Al2 La2 Se1, (11-20)-cut slab, thickness ≈ 9 Å, indices referred to the ordered cell
functional: r²SCAN
WF: 3.42 eV

Pd2Te3 [R-3c], (10-11) surface, 8.6 Å film
functional: MGGAC
WF: 5.16 eV

Ga13C2 [R-3m]
functional: optB88-vdW
mean atomic volume: 20.5 Å3/atom

tetragonal B1 Ir6 Ti2 [#123], Ru atom occupying an Ir lattice site (RuIr) (13-fold site), substitution level 1/24
functional: HSE06
remark: doubtful: it includes the strain energy of another functional's geometry
substitution energy: 0.15 eV

ScAgV2O7 [C2], neutral O vacancy (site 1 of 4), 33-atom cell
functional: PBEsol
average outward displacement of the defect's nearest neighbors: -0.014 Å
maximum atomic displacement in the host lattice: 1.350 Å

hexagonal Mn6 Sn6 Zr1 [#191]
functional: PBEsol+DMFT
highest long-lived on-site d-electron moment in the paramagnetic (PM) phase: 2.340 μ_B
largest unscreened (instantaneous) d-shell local moment: 2.865 μ_B

monoclinic tantalum dioxide (001) [#14], film thickness 5.1 Å
functional: SG4
remark: doubtful: it includes the strain energy of another functional's geometry
surface energy σ: 0.94 J/m2

orthorhombic Cl9 Nb2 S4 Tl5 [#71], Pb atom occupying a Tl lattice site (PbTl) (6-fold site), substitution level 1/10
functional: r²SCAN
lattice parameter a: 7.105 Å
b: 9.165 Å
cell length c: 16.11 Å
mean dopant-site bond length (CN = 6): 2.931 Å
relative variation of the volume per atom: -1.803 %

trigonal Al2 C2 Nb1 Zr3 [#156], neutral Al vacancy (VAl) (next to 6 Al, 3 Nb and 3 Zr), vs. pure elements, 32 atoms/cell
functional: mBEEF
remark: doubtful: it includes the strain energy of another functional's geometry
formation energy E_f: 3.16 eV

monoclinic Hf1 Nb1 Te6 Ti1 [#8]
functional: r2SCAN+D3(BJ)
ρ: 6.930 g cm⁻³
mean distance to the closest neighbouring atom: 2.795 Å
lattice parameter a: 17.66 Å
b: 3.793 Å
cell length c: 8.239 Å
β (conventional cell): 109.6 deg

Ba2TlPCl2 [P-6m2]
functional: r²SCAN
ΔE_f: -1.61 eV per atom

orthorhombic Hf1 O8 Si2 Ti1 (001) [#71], film thickness 9.6 Å
functional: HSE06
valence band maximum below the vacuum level: 8.00 eV